Calculated properties

Mo3ReS8 (P-6m2) by LDA (remark: doubtful: it includes the strain energy of another functional's geometry) => ΔH_f -0.94 eV atom⁻¹
TaNbP2 (Pmm2), Pmm2 order with 25% unlike pairs by RPBE (remark: doubtful: it includes the strain energy of another functional's geometry) => ΔH_f -0.92 eV atom⁻¹
Ge4SSe7 (Pm) by rev-vdW-DF2 => ΔH_f -0.15 eV atom⁻¹
GaAlO3 (R32), R32 order with 12% unlike pairs by PBEsol => ΔH_f -2.54 eV atom⁻¹